With TASK, we obtain for rhombohedral YHBrI (space group No. 160) a CBM effective mass of 1.38 m0.